DFT results

| formula | symmetry | case | method | remark | E_form [eV] |
|---|---|---|---|---|---|
| monoclinic PtTiS₂Se₂ | Pm | neutral Li in an interstitial position (Liᵢ), 24-atom supercell, referenced to the pure elements | LDA | doubtful: it includes the strain energy of another functional's geometry | -1.72 |
| triclinic Zn₂Cd₄S₃Te₃ | P1 | neutral vacant Cd site (Va_Cd) (site 2 of 4), 24-atom supercell, referenced to the pure elements | PBEsol | - | 2.16 |
| In4Ga2AlP7 | R3m | neutral P vacancy (site 3 of 7), 42-atom cell, from the pure elements | MACE-MPA-0 (machine-learned potential) | - | 1.89 |
| tetragonal AlZnCuNi | P4mm | neutral vacant Cu site (Va_Cu), 32-atom supercell, referenced to the pure elements | HSE06 | doubtful: it includes the strain energy of another functional's geometry | 0.57 |
| trigonal SnAl₃IrY₃Ge | P3 | neutral C in an interstitial position (Cᵢ), 27-atom supercell, referenced to the pure elements | r2SCAN | - | 1.43 |
| AgCrTiS4 | P2/m | neutral Ti vacancy, 28-atom cell, from the pure elements | r2SCAN+rVV10 | - | 6.42 |
| monoclinic Ga₇P₃AsSb₃ | Cm | neutral vacant Ga site (Va_Ga) (site 7 of 7), 42-atom supercell, referenced to the pure elements | r2SCAN | - | 2.68 |
| orthorhombic V₄C₃ | Cmmm | neutral H in an interstitial position (Hᵢ), C-rich case, periodic cell with 28 atoms | PBEsol | - | -0.68 |
| rhombohedral Al₂Au₄YMg | R3̄m | neutral vacant Au site (Va_Au) (14-fold site), 32-atom supercell, referenced to the pure elements | SCAN+rVV10 | doubtful: it includes the strain energy of another functional's geometry | 1.11 |
| monoclinic AuSc₄Se₃ | P2/c | neutral H in an interstitial position (Hᵢ), 32-atom supercell, referenced to the pure elements | vdW-DF2 | doubtful: it includes the strain energy of another functional's geometry | 0.47 |
| monoclinic Ni₄Pd₃IrSi₈ | Cm | neutral vacant Ni site (Va_Ni) (site 2 of 3), 32-atom supercell, referenced to the pure elements | PET-OMat-S (machine-learned potential) | - | 1.95 |
| orthorhombic PtRuNb₁₄ | Cmmm | neutral vacant Nb site (Va_Nb) (site 2 of 6), 32-atom supercell, referenced to the pure elements | r2SCAN | - | 3.12 |
| orthorhombic AlSr | Cmcm | neutral Al on the Sr site (Al_Sr), Al-rich case, periodic cell with 32 atoms | r2SCAN+SOC | doubtful: it includes the strain energy of another functional's geometry | -0.19 |
| Nb6WRh | Pm-3 | neutral Rh-on-Nb antisite, 32-atom cell, from the pure elements | PBEsol | - | -0.49 |
| triclinic MnLiPO₅ | P1̄ | neutral vacant Mn site (Va_Mn) (site 2 of 2), 32-atom supercell, referenced to the pure elements | mBEEF | doubtful: it includes the strain energy of another functional's geometry | 10.66 |
| CaSn2S4 | Ama2 | neutral S vacancy (3-fold site), 28-atom cell, from the pure elements | r2SCAN+SOC | - | 1.24 |
| Ta5NbW3Ru3 | Pm | neutral Ta-on-Ru antisite (site 3 of 3), 24-atom cell, from the pure elements | r2SCAN | - | 1.02 |
| trigonal BiRhBaO₆ | P312 | neutral interstitial O (Oᵢ), 27-atom supercell, referenced to the pure elements | r2SCAN | - | 0.68 |
| tetragonal MnCrMg₆O₈ | P4/mmm | neutral vacant Mg site (Va_Mg) (site 1 of 3), 32-atom supercell, referenced to the pure elements | r2SCAN+rVV10 | doubtful: it includes the strain energy of another functional's geometry | 1.71 |
| MgSn3Zn2O6 | Cm | neutral Cu interstitial, 24-atom cell, from the pure elements | rVV10 | doubtful: a label or description may not fit the structure that was computed | 2.40 |
| MgTi3C | Pm-3m | neutral C vacancy, 40-atom cell, from the pure elements | r2SCAN+D3(BJ)-ATM | - | 3.24 |
| trigonal Zn₄Cd₄S₅Te₃ | P3m1 | neutral Zn on the Te site (Zn_Te) (next to 3 Cd and 1 Zn), 48-atom supercell, referenced to the pure elements | LDA | doubtful: it includes the strain energy of another functional's geometry | 2.24 |
| monoclinic Zr₂ScMg₃ | C2/m | neutral Sc on the Zr site (Sc_Zr) (next to 5 Mg, 1 Sc and 6 Zr), 36-atom supercell, referenced to the pure elements | r2SCAN | - | -0.03 |
| SnHf₂S₅Se | - | neutral vacant Hf site (Va_Hf) (next to 6 S) in a sheet, 27-atom supercell, referenced to the pure elements | r2SCAN | - | 7.59 |
| hexagonal Co₁₂NbTa₃ | P6̄m2 | neutral Ta on the Co site (Ta_Co) (next to 8 Co, 1 Nb and 3 Ta), 48-atom supercell, referenced to the pure elements | PBEsol | doubtful: the cells may be in different spin or electronic states, so their differences needn't come from the stated change | 1.25 |
| triclinic Ga₂ZnS₂Te₂ | P1 | neutral vacant S site (Va_S) (site 2 of 2), 35-atom supercell, referenced to the pure elements | r2SCAN+rVV10+SOC | doubtful: it includes the strain energy of another functional's geometry | 3.03 |
| rhombohedral Zn₄Sc₂MgCa | R3̄m | neutral vacant Ca site (Va_Ca), 32-atom supercell, referenced to the pure elements | MS-PBEl | doubtful: it includes the strain energy of another functional's geometry | 0.99 |
| ScPdZn4 | F-43m | neutral H interstitial, 24-atom cell, from the pure elements | r2SCAN+SOC | - | 0.71 |
| Hf3Zr2C4N | R-3m | neutral Hf vacancy (site 1 of 2), 30-atom cell, from the pure elements | rMS-RPBEl | doubtful: it includes the strain energy of another functional's geometry | 9.05 |
| tetragonal AlTa₄Ge | I422 | neutral vacant Ta site (Va_Ta), 24-atom supercell, referenced to the pure elements | r2SCAN | - | 2.82 |
| orthorhombic Ti₂PbCaO₆ | Amm2 | neutral interstitial O (Oᵢ), 40-atom supercell, referenced to the pure elements | PBEsol | - | 0.91 |
| rhombohedral ZnCN₂ | R3̄m | neutral vacant Zn site (Va_Zn), 32-atom supercell, referenced to the pure elements | PBEsol | doubtful | 3.46 |